crystal  case  theory  remark  result
Ru(0001)-p(2×2)-O (θ = 1/4, hcp sites)  Ru atom (in C10H9Ru; bonded to 10 C) of the adsorbed product of the step RuCp2 → C10H9Ru* + H* (RuCp2 dissociates at a C-H bond of a ring), surface coverage 0.99 nm⁻²  r2SCAN ΔSCF on r2SCAN+rVV10 geometries  its lab check passed, but had no case like this; the product may have lower forms; less sure for a transition metal in a compound  ruthenium 3d5/2 electron binding energy below the Fermi level after calibration against a single experimental peak 280.10 eV; ΔE_B(Ru 3d5/2) relative to the substrate line 0.10 eV; Ru 3d5/2 core-level shift excluding final-state screening, relative to the same line of the substrate -1.05 eV; final-state (screening) contribution to the Ru 3d5/2 binding energy shift from the substrate line 1.15 eV
clean RuAl(110)  surface Ru atom (bonded to 6 Al and 4 Ru, and to Cl and Al of the adsorbate; 0.1 Å above the adsorbate-free surface's top heavy atom) beside intact adsorbed AlMe2Cl, surface coverage 1.00 nm⁻²  RPBE ΔSCF on r2SCAN+rVV10 geometries  its lab check passed, but had no case like this; its calibration, in a metal, may not carry over; at best metastable, as a reacted form is lower  ruthenium 3d5/2 electron binding energy below the Fermi level after calibration against a single experimental peak 278.81 eV